Calculations on the Langmuir–Hinshelwood step WO$_{2}$Cl$_{2}$* + Si* → WO$_{2}$Cl* + SiCl* on Si-precovered (14.5 Si per nm²), Si-terminated tetragonal WSi$_{2}$(112) (1.24 nm² cell) with RPBE//rev-vdW-DF2 (remark: the surface itself rearranges; the search may have missed a lower arrangement of the layer; only an estimate, as no saddle converged) yield an E$_{a}$ relative to separately adsorbed reactants of 1.30 eV and an E$_{TS}$(covered) − E$_{TS}$(clean), both relative to the gas phase of 0.97 eV. With RPBE//rev-vdW-DF2, we obtain for the reaction Ru(C6H6)(chd)* → Ru(cyclo[CH2CHCHCHCHCH])(C6H6)* + H* on Al-terminated RuAl(100) precovered with 1.9 CH3CH(CH2)CH3 per nm² (1.61 nm² cell, chd: 1,3-cyclohexadiene) (remark: it binds differently on the clean surface) an E$_{TS}$(covered) − E$_{TS}$(clean), both relative to the gas phase of 0.59 eV. Calculations on an H atom (of a hydroxyl; nearest O at 1.008 and 1.64 Å; its O has In at 2.10 Å (which has 5 O), In at 2.20 Å (6 O)) at interstitial H (charge +1; as a hydroxyl; nearest metals Zn at 2.5 Å, In at 2.6 Å, In at 2.7 Å, Zn at 2.9 Å and In at 3.1 Å) in amorphous indium gallium zinc oxide with an atomic ratio of In:Ga:Zn = 2:1:2 with LAK on r2SCAN geometries (remark: such values missed their lab check, which had only other elements; a learned potential made the glass) yield a nuclear quadrupole coupling constant C_Q of ²H of 0.173 MHz and a quadrupolar asymmetry of 0.11. With rev-vdW-DF2, we obtain for the band of the bend of CH bonded to two C and Ru (the 2nd highest in wavenumber of 5 such; one mode per cell) at the reacting site before the step O-Ru(C5H5)* + H2O + H2O → O-Ru(OH)* + CpH + H2O (earlier: RuCp2 binds at O-H and loses Cp as CpH) on (101) surface of α-cristobalite SiO$_{2}$ with 4.9 Q³ silanols/nm² (1.6 nm² cell) (remark: such values missed their lab check in r2SCAN+rVV10) a harmonic vibrational wavenumber ν̃ of 1223 cm-1. Calculations on polar orthorhombic HfO$_{2}$ (space group 29) with cation-site Gd at 6.25% and compensating O vacancies on 1.56% of the O sublattice ((111) film at +2% biaxial strain, one quasi-random Hf30Gd2O63 cell, uniform polarization reversal with oxygen crossing the cation planes, through Pbcm) with DFT (PBEsol) (remark: the same calculation in r2SCAN+rVV10 missed its lab check; real films switch at far lower fields) yield an intrinsic E$_{c}$ from the steepest slope of the path (forward) of 19.7 MV/cm and an E$_{c}$ (intrinsic, max. path slope, backward) of 19.0 MV/cm. Calculations on the elementary step AlH$_{3}$(N(CH$_{3}$)$_{3}$)(ads) → AlH$_{2}$(N(CH$_{3}$)$_{3}$)(ads) + H(ads) on Mo(110) bearing a Cl precoverage of 8.0 nm⁻² (1.12 nm² cell) with harmonic transition-state theory on optB88-vdW//rev-vdW-DF2 (remark: the same calculation in rev-vdW-DF2 missed its lab check on clean surfaces' barriers; the layer rearranges into a higher form than its reference, and a lower one may exist; it may split as it lands; the barrier may be too high, as the path starts above the reactants' lowest state; the saddle has no imaginary mode on a rigid slab; may be too fast, as any rise to the separated fragments isn't counted) yield a log10 k$_{fwd}$ (s⁻¹) at 200 °C of 8.0, a log10 k$_{fwd}$ (s⁻¹) at 300 °C of 8.9 and a log10 k$_{fwd}$ (s⁻¹) at 400 °C of 9.5. With HISS, we obtain for N on O's site next to a vacancy of O in monoclinic HfO2 (P21/c) (on the O site with 4 Hf neighbours at a mean 2.20 Å and the O site with 4 Hf neighbours at a mean 2.20 Å, net spin 0 μB at charge -1 and 1 μB at charge -2, in a metastable form at charge -2) (remark: the pair isn't bound at some charges; from an extrapolated curve; such barriers missed their lab check, and real ones can be far lower) an E$_{b}$ (Marcus), electron capture, q = -1 of 0.12 eV. Calculations on nitrogen outdiffusion at the ruthenium (10$\bar{1}$1) surface (1.5 N atoms/nm², from its most stable site up to 2.15 Å deep to that on the surface) with BEEF-vdW on rescaled rev-vdW-DF2 geometries (remark: the same calculation in rev-vdW-DF2 missed its lab check) yield an overall activation barrier E$_{a}$ (not ZPE-corrected) of 0.12 eV. With PBEsol on r2SCAN geometries, we obtain for Zn solute in hexagonal zirconium (P6$_{3}$/mmc) (remark: the same calculation in r2SCAN missed its lab check; this route is in doubt) an equilibrium interstitial diffusion activation energy Q, measured from its lowest-energy site of 2.09 eV. Calculations on the band of the bend of CH bonded to two C and Ru (mixed with the C-C stretch of CH bonded to two C and Ru; the 4th highest in wavenumber of 6 such; 2 modes per cell) at the reacting site after the step RuCp2 → Ru(C5H5)* + C5H5* on bare Rh(111) (1.0 nm² cell) with rev-vdW-DF2 (remark: not checked against measurements; the product may have lower forms) yield an integrated IR absorption intensity per cell, polarised along the surface normal of 0.0 km/mol. Calculations on a surface Ti atom (bonded to 5 O, and to O of the adsorbate; 1.7 Å below the adsorbate-free surface's top heavy atom) beside intact adsorbed MoO2Cl2 on hydroxylated anatase TiO$_{2}$(001) at a terminal OH coverage of 4.7 nm⁻² (coverage 0.78 per nm²) with r2SCAN ΔSCF on r2SCAN+rVV10 geometries (remark: its lab check passed, but had no case like this; the real surface's full reconstruction is left out; less sure for a transition metal in a compound) yield a ΔBE(Ti 2p3/2) vs. the substrate peak of 0.17 eV, an initial-state contribution to the substrate-referenced titanium 2p3/2 binding-energy shift of 0.11 eV and a final-state contribution to the Ti 2p3/2 core-level shift relative to the substrate peak of 0.06 eV. With r2SCAN meta-GGA, we obtain for B on Mg's site next to Li on Mg's site in MgO (Fm-3m) (charge 0, Cs symmetry, local vibrational mode: the 2nd highest of 4) a fraction of the mode's kinetic energy localized on the defect's B atom of 0.72, a mode kinetic energy fraction on O at 1.43 Å from the defect's B of 0.08, a fractional contribution to the mode's kinetic energy from the larger contributor of 2 oxygen atoms 1.40 Å from the defect's boron of 0.08, a fraction of the mode's kinetic energy on an O atom 1.40 Å from the defect's B (smaller fraction of 2 such atoms) of 0.08 and an angular deviation from ⟨111⟩ of the motion of the boron atom in the defect of 21 °.